Calculated properties

At the r2SCAN+rVV10 level, the band of the bend of CH bonded to two C and Ru (mixed with the skeletal bend at CH bonded to two C and Ru; the 5th highest in wavenumber of 5 such; 6 modes per cell) at the reacting site after the step O-H* + Ru(EtCp)(dmpd) → O-Ru(EtCp)* + Hdmpd (dmpd = 2,4-dimethylpentadienyl) on α-cristobalite SiO₂(101) surface with 4.9 single silanol groups per nm² (A_cell = 1.6 nm²) (remark: the product may have lower forms) shows a relative weight of the specified vibration in the band of 67 %.

At the r2SCAN+rVV10 level, the band of the rock of CH3 bonded to Si (mixed with the antisymmetric Si-C stretch of CH3 bonded to Si; the 2nd highest in wavenumber of 3 such; 2 modes per cell) at the reacting site after the step SiMe3(NMe2) → SiMe3* + NMe2* on m-HfO₂(1̄11) surface without adsorbates (A_cell = 1.3 nm²) (remark: the product may have lower forms) shows a relative weight of the specified vibration in the band of 66 %.

At the r2SCAN+rVV10 level, the band of the rock of CH3 bonded to Si (the highest in wavenumber of 4 such; 2 modes per cell) at the reacting site after the step N-H* + SiMe3(NMe2) → N-SiMe2(NMe2)* + CH4 on (0001)-oriented β-Si₃N₄ with 6.0 NH₂ and 6.0 NH surface species per nm² (A_cell = 1.5 nm²) (remark: the product may have lower forms) shows a relative weight of the specified vibration in the band of 65 %.

According to r2SCAN+rVV10, the band of the Mo-Cl stretch of Cl bonded to Mo (mixed with the motion of the slab's own bonds; one mode per cell) at the reacting site after the step MoO2Cl2 → MoO2Cl* + Cl* on clean silicon (100) surface with p(2×2) dimer buckling (A_cell = 1.2 nm²) (remark: the product may have lower forms; less sure, as it couples to atoms that were held) has a relative weight of the specified vibration in the band of 46 %.

According to r2SCAN+rVV10, the band of the scissor of SiH2 bonded to Cl and O (mixed with the wag of SiH2 bonded to Cl and O; one mode per cell) at the reacting site after the step O-H* + SiH2Cl2 → O-SiH2Cl* + HCl on hydroxylated α-Al₂O₃(0001) with a bridging OH density of 15.3 nm⁻² (A_cell = 1.4 nm²) (remark: the product may have lower forms) has a relative weight of the specified vibration in the band of 57 %.

At the r2SCAN+rVV10 level, the band of the rock of CH3 bonded to N (mixed with the antisymmetric deformation of CH3 bonded to N; the highest in wavenumber of 3 such; 3 modes per cell) at the reacting site after the step Ge-H* + Hf(NMe2)4 → Ge-Hf(NMe2)3* + HNMe2 on H-saturated Ge(100)-2×1 (two H per dimer, one on each Ge) (A_cell = 1.3 nm²) (remark: the product may have lower forms) shows a relative weight of the specified vibration in the band of 58 %.

According to r2SCAN+rVV10, the band of the bend of NH bonded to N and two Ru (the lower in wavenumber of 2 such; one mode per cell) at the reacting site after the step N2H4 → NHNH2* + H* (N2H4 dissociates at a bond to H) on bare (0001)-oriented Ru (A_cell = 1.0 nm²) (remark: the product may have lower forms) has a relative weight of the specified vibration in the band of 76 %.